First-principles data

the (110) Cr2In surface in I4/mmm, No. 139 (thickness t = 8.5 Å) was studied in r2SCAN+rVV10, where its E_vac − E_F equals 4.8 eV.
Within r2SCAN+D3(BJ), the (010) VNbO4 surface in P2_1/c, No. 14 (thickness t = 7.1 Å) is found to have an E_vac − E_F of 5.5 eV.
Within PBEsol, the (0001) corundum vanadium sesquioxide surface in R-3c, No. 167 (thickness t = 4.7 Å) is found to have an E_vac − E_F of 3.2 eV. In experiments on V2O3 (R-3c), the work function is 4.9 eV (photoemission spectroscopy).
A substitutional Sb impurity at the Se site in a sheet of In2SeS (sublattice concentration 1/9) was studied in PBEsol (remark: doubtful), where its E_vac − E_F equals 5.9 eV.
Within PBEsol, the (10-10) RhCo surface in P6_3/mmc, No. 194 (thickness t = 9.1 Å) is found to have an E_vac − E_F of 5.0 eV.
Within PBE, the (110) NiAg3 surface in P4/mmm, No. 123 (thickness t = 4.0 Å) is found to have an E_vac − E_F of 4.7 eV.
the (110) monoclinic Nb6C5 surface (thickness t = 9.1 Å) was studied in PBEsol, where its E_vac − E_F equals 2.8 eV.
the (110) FePtNi2 surface in Pmmm, No. 47 (thickness t = 6.3 Å) was studied in LDA, where its E_vac − E_F equals 5.5 eV.
the (010) Ta2AsP surface in Imm2, No. 44 (thickness t = 6.8 Å) was studied in PBE+SOC, where its E_vac − E_F equals 4.8 eV.
Within PBEsol, the (001) rock-salt yttrium arsenide surface in Fm-3m, No. 225 (thickness t = 5.8 Å) is found to have an E_vac − E_F of 3.8 eV.
Within PBE, the (11-20) Na6SiTe surface in P-6m2, No. 187 (thickness t = 13.3 Å) is found to have an E_vac − E_F of 2.8 eV.
the (11-20) silicon carbide surface in P6_3/mmc, No. 194 (thickness t = 7.1 Å) was studied in revPBE, where its E_vac − E_F equals 5.0 eV. Experimentally, SiC (phase not stated) has a work function of 3.5 eV (thermionic emission).
Within r²SCAN, a sheet of WVS4 in Pmmn, No. 59 (1L) is found to have an E_vac − E_F of 6.0 eV.
Within PBEsol, the (100) surface of orthorhombic NiGe in Pnma (8.0 Å film) is found to have an E_vac − E_F of 4.7 eV.
the (0001) WPb2 surface in P6_222, No. 180 (thickness t = 7.6 Å) was studied in PBE, where its E_vac − E_F equals 4.2 eV.
Within PBEsol, the (010) PdSeS surface in P2_1/c, No. 14 (thickness t = 8.5 Å) is found to have an E_vac − E_F of 4.8 eV.